First-principles data

Q: What does r2SCAN with half a core hole give for an O atom (neighbours Ga at 1.84 Å (which has 4 O), Zn at 1.99 Å (4 O), Zn at 2.05 Å (4 O), Zn at 2.10 Å (4 O)) in a-InGaZnO4 cooled at a rate of 3 × 10¹² K/s (no defects, quench #3, broadening = 1 eV, energy calibrated to expt. ZnO peak) (remark: not checked against measurements; a learned potential made the glass)?
A: The peak cross-section of the O K-edge absorption (1st of 3 peaks) is 1.20 Mb, the peak cross-section of the O K-edge absorption (2nd of 3 peaks) is 1.15 Mb and the peak cross-section of the O K-edge absorption (3rd of 3 peaks) is 0.61 Mb.

Task: estimate the r2SCAN+rVV10 result for the band of the rock of CH3 bonded to C (mixed with the rock of CH2 bonded to C and N; the highest in wavenumber of 4 such; one mode per cell) at the reacting site after the step Si-H* + Hf(NEtMe)4 → Si-Hf(NEtMe)3* + HNEtMe on H-terminated Si(100)-(2×1) (one H per dimer atom) (cell area 1.2 nm²) (remark: the product may have lower forms).
Answer: harmonic wavenumber 1227 cm-1

Task: estimate the r2SCAN+rVV10 result for HfCl4 adsorbed on α-quartz SiO2(0001) with 9.7 F per nm² (coverage 0.70 per nm², intact).
Answer: shortest bond from adsorbate Hf to surface F 2.49 Å and largest change in Hf-Cl bond length on adsorption 0.028 Å

Task: estimate the transition-state theory on rev-vdW-DF2//r2SCAN+rVV10 result for H2 adsorbed on bare Ru(10-10) (0.92 nm² cell) (remark: this method missed its lab check on desorption; its electronic state is in doubt; r2SCAN+rVV10's magnetism here may be an artefact; the adsorbed molecule has a nearly broken bond).
Answer: Arrhenius activation energy of molecular desorption (250 °C) 0.54 eV, log10 of the rate constant of molecular desorption in s⁻¹ (150 °C) 8.0, log10 of the rate constant of molecular desorption in s⁻¹ (250 °C) 9.3, log10 of the rate constant of molecular desorption in s⁻¹ (350 °C) 10.1 and log10 of the rate constant of molecular desorption in s⁻¹ (450 °C) 10.7